Simulation summary

- the transition state of the gas-phase silylation Ru(C2H5)Cp(CO)2 + SiH2Cl2 → Ru(SiHCl2)Cp(CO)2 + C2H6, singlet path: ωB97X-D3(BJ) magnitude of ν_imag 39 cm⁻¹, r(Ru–H) for the extra bond linking the two reactants 1.58 Å, Mayer bond order for the additional inter-reactant Ru-H bond 0.57, r(C–Si) for the extra bond linking the two reactants 2.97 Å, Mayer bond order for the additional inter-reactant C-Si bond 0.14, Hirshfeld partial charge summed over the first reactant's atoms 0.12 e
- transition state of the gas-phase protolysis Co(EtCp)2 + HCl → Co(EtCp)Cl + EtCpH, quartet path; EtCpH: 1-ethylcyclopentadiene: ωB97X-D3(BJ) magnitude of ν_imag 94 cm⁻¹, Hirshfeld partial charge summed over the first reactant's atoms -0.01 e, net spin population (α − β) on the first reactant moiety 2.97